DFT results

At the PBEsol level, Cu3Pt2CoMn2 (space group #38) shows a net magnetization of 1.10 Bohr magnetons per atom. At the PBEsol level, Co6Ru (space group #12) (+0.5% equibiaxial strain in (100)) (remark: doubtful) shows a net magnetization of 1.31 Bohr magnetons per atom.